Simulation summary

compound & system & theory & remark & result \\
\hline
am-InGaZnO₄ & In atom (bonded to 5 O and 1 H; to 6 O without the defect; 2.03 Å from the defect) at an O vacancy holding one H (charge -1; as H on metal; the missing O was bonded to 2 In and 2 Zn; nearest metals Zn at 1.6 Å, Zn at 2.2 Å, In at 2.3 Å, In at 2.6 Å and Zn at 3.1 Å) & DFT-r2SCAN & not checked against measurements; a learned potential made the glass; it may ionize in a larger cell; metals trap two of the electrons, and in HSE06 such forms are almost never as stable as charge +1; includes a lasting rearrangement of the glass; without the cell's charged background, about 0.2 eV higher per unit of positive charge; with the core hole its sign may differ & ΔEB(In 1s, initial state) with respect to the pristine-film In average 0.08 eV; In 1s binding energy shift without final-state effects, relative to the same atom in the absence of the defect 0.07 eV \\
α-quartz SiO2(0001) with 9.7 geminal silanols per nm² & reaction O-H* + HfCl4 → O-HfCl3* + HCl (first ligand exchange), 1.44 nm² supercell & HSE06-D3(BJ)//r2SCAN+rVV10 & r2SCAN+rVV10 missed its lab check on barriers; a higher saddle may lie on the way & ΔE‡ (from the adsorbed state) 0.76 eV; TS energy vs. separated reactants -0.39 eV; reverse barrier height with respect to the products in their adsorbed state 0.34 eV; energetic span of the reaction path, desorption included (largest rise from any state to a later one) 0.77 eV \\